[HSE06] 4H-silicon carbide in P6₃mc, chlorine-oxygen pair (Cl_{C}–Oᵢ), 4H polytype, charge 0, spin 1/2, on the quasi-cubic site of C, about Cs symmetry, nucleus: Si with 3 C at 1.85 Å, 1 Cl at 2.21 Å and 2 Si at 2.59 Å, with the most spin (remark: the isotropic part lacks core polarization): smallest-magnitude principal value of the ²⁹Si hyperfine tensor = -131 MHz, median-magnitude eigenvalue of A(²⁹Si) = -131 MHz, largest-magnitude principal value of the ²⁹Si hyperfine tensor = -269 MHz
[HSE06] c-silicon, vacancy-oxygen pair (V_{Si}–Oᵢ), charge -1, spin 1/2, about C2v symmetry, nucleus: Si with 4 Si at 2.36 to 2.38 Å, 2.38 Å from the atom with the most spin, mean of 2 alike (remark: rough, as it's sensitive to the k-mesh; the isotropic part lacks core polarization): smallest-magnitude principal value of the ²⁹Si hyperfine tensor = -22.2 MHz, median-magnitude eigenvalue of A(²⁹Si) = -23.6 MHz, largest-magnitude principal value of the ²⁹Si hyperfine tensor = -35.8 MHz
[HSE06] alpha-quartz silicon dioxide in P3₂21, germanium-oxygen pair (Ge_{Si}–Oᵢ), charge -1, spin 1/2, about C1 symmetry, nucleus: Si with 5 O at 1.64 to 1.79 Å, 1.7 Å from the atom with the most spin (remark: the isotropic part lacks core polarization): smallest-magnitude principal value of the ²⁹Si hyperfine tensor = 46.6 MHz, median-magnitude eigenvalue of A(²⁹Si) = 50.0 MHz, largest-magnitude principal value of the ²⁹Si hyperfine tensor = 52.3 MHz
[HSE06] beta-silicon nitride, germanium on the nitrogen site (Ge_{N}), charge -2, spin 1/2, on the N site with 3 Si at a mean 1.74 Å, about Cs symmetry, nucleus: Si with 4 N at 1.67 to 1.74 Å, 3.05 Å from the atom with the most spin, mean of 2 alike (remark: this charge is never the stable one; the isotropic part lacks core polarization): smallest-magnitude principal value of the ²⁹Si hyperfine tensor = -105 MHz, median-magnitude eigenvalue of A(²⁹Si) = -105 MHz, largest-magnitude principal value of the ²⁹Si hyperfine tensor = -123 MHz